Calculated properties

a zero-bias junction of w-Al0.67Sc0.33N(0001) with Ta-terminated TaC(111) on both sides (8 cation planes thick, ordered alloy with zigzag chains of the rarer cation, rock-salt TaC strained to fit the film, abrupt single-domain model, at the interface that the polarization points away from) was studied in r2SCAN+rVV10 (remark: not checked against measurements), where its areal density of contacts from the film's N to the electrode's Ta equals 10.9 per nm², its shortest length of contacts from the film's N to the electrode's Ta equals 2.07 Å, its mean length of contacts from the film's N to the electrode's Ta equals 2.12 Å, its areal density of contacts from the film's Sc to the electrode's Ta equals 10.9 per nm², its shortest length of contacts from the film's Sc to the electrode's Ta equals 3.14 Å and its mean length of contacts from the film's Sc to the electrode's Ta equals 3.15 Å. a wurtzite Al0.67Sc0.33N(0001) capacitor with short-circuited Ta(110) electrodes (8 cation planes thick, ordered alloy with zigzag chains of the rarer cation, bcc Ta strained to fit the film, single domain, at the interface that the polarization points toward) was studied in r2SCAN+rVV10 (remark: not checked against measurements; the electrode is strained by up to 5.2%; an interface reacted), where its areal density of contacts from the film's N to the electrode's Ta equals 6.0 per nm², its shortest length of contacts from the film's N to the electrode's Ta equals 2.64 Å, its mean length of contacts from the film's N to the electrode's Ta equals 2.78 Å, its areal density of contacts from the film's Al to the electrode's Ta equals 20.5 per nm², its shortest length of contacts from the film's Al to the electrode's Ta equals 2.83 Å and its mean length of contacts from the film's Al to the electrode's Ta equals 2.95 Å.